DFT results

surface-fluorinated α-Al₂O₃(0001), 10.2 F nm⁻², top Al atom (originally bonded to 3 F and 3 O) carrying 2 NMe3, surface: rebuilt, cell area: 1.37 nm²
functional: r²SCAN+rVV10
remark: a state may be metastable; the surface has many rebuilt forms, and lower ones may exist
Bader charge of the Al atom: 2.57 e
total Bader charge of the ligands: 0.16 e
outward displacement of the Al atom: 2.64 Å
length of the Al atom's shortest bond to the surface: 1.70 Å
number of the Al atom's remaining bonds to the surface: 1